1. amorphous InGaZnO_x (In/Ga/Zn molar ratio 1/3/2), Zn atom (bonded to 4 O and 1 H; to 4 O without the defect; 1.53 Å from the defect) at an O vacancy holding two H (charge +2; as one H on metal and a hydroxyl; the missing O was bonded to 2 Ga and 2 Zn; nearest metals Zn at 1.5 Å, Ga at 1.9 Å, Zn at 2.2 Å, Ga at 2.3 Å and Ga at 3.3 Å): DFT-r2SCAN (remark: not checked against measurements; a learned potential made the glass; without the cell's charged background, about 0.2 eV higher per unit of positive charge; with the core hole its sign may differ) initial-state Zn 1s binding-energy shift (relative to its element's mean in the defect-free film) 0.00 eV, initial-state Zn 1s binding-energy shift (relative to the same atom without the defect) 0.00 eV
2. amorphous ternary oxide containing indium and zinc in a mole ratio of 1 to 2, Zn atom (neighbours O at 1.88, 1.91, 2.02 and 2.41 Å; nearest metal Zn at 2.77 Å; 2.28 Å from the defect) at an O vacancy (charge +2; the missing O was bonded to 2 In and 2 Zn; nearest metals Zn at 2.3 Å, Zn at 2.3 Å, In at 2.7 Å, In at 3.0 Å and Zn at 3.0 Å): DFT-r2SCAN (remark: not checked against measurements; a learned potential made the glass; without the cell's charged background, about 0.2 eV higher per unit of positive charge; with the core hole its sign may differ) initial-state Zn 1s binding-energy shift (relative to its element's mean in the defect-free film) 0.65 eV, initial-state Zn 1s binding-energy shift (relative to the same atom without the defect) 0.64 eV
3. amorphous ternary oxide containing gallium and zinc in a mole ratio of 1 to 2, Zn atom (bonded to 5 O; to 4 O without the defect; 3.46 Å from the defect) at an O vacancy (charge +2; the missing O was bonded to 1 Ga and 3 Zn; nearest metals Ga at 1.8 Å, Zn at 2.2 Å, Zn at 2.3 Å, Zn at 2.3 Å and Zn at 3.1 Å): DFT-r2SCAN (remark: not checked against measurements; a learned potential made the glass; without the cell's charged background, about 0.2 eV higher per unit of positive charge; with the core hole its sign may differ) initial-state Zn 1s binding-energy shift (relative to its element's mean in the defect-free film) 0.35 eV, initial-state Zn 1s binding-energy shift (relative to the same atom without the defect) 0.50 eV
4. amorphous ternary oxide containing indium and zinc in a mole ratio of 1 to 3, Zn atom (bonded to 4 O; 3.10 Å from the defect) at interstitial H (charge -1; as H on metal; nearest metals Zn at 1.6 Å, In at 1.9 Å, Zn at 2.7 Å, Zn at 3.0 Å and Zn at 3.1 Å): DFT-r2SCAN (remark: not checked against measurements; a learned potential made the glass; usually not the lowest form at this charge; without the cell's charged background, about 0.2 eV higher per unit of positive charge; with the core hole its sign may differ) initial-state Zn 1s binding-energy shift (relative to its element's mean in the defect-free film) -0.13 eV, initial-state Zn 1s binding-energy shift (relative to the same atom without the defect) -0.14 eV